ordered Mn3Sn0.5Ge0.5 (space group P4/mmm), +1% [100] uniaxial strain
functional: DFT-LDA
remark: not the ground state
density of states within about 0.2 eV of the Fermi level: 1.102 states/eV per atom
spin polarisation near the Fermi level: -20.23 %
largest spin moment on one atom: 2.559 μB

Fe-Pt-Ni compound FePtNi2 (space group P4mm)
functional: vdW-DF
density of states within about 0.2 eV of the Fermi level: 1.169 states/eV per atom
mean Fermi velocity: 2.924 10⁵ m/s
spin polarisation near the Fermi level: -64.81 %
largest spin moment on one atom: 2.780 μB

Hf5C2N3 (space group R-3m)
functional: DFT-LDA
density of states within about 0.2 eV of the Fermi level: 0.224 states/eV per atom

Sn2TiNbO6 (space group P4/mmm)
functional: revTPSS
density of states within about 0.2 eV of the Fermi level: 0.261 states/eV per atom
spin polarisation near the Fermi level: 10.02 %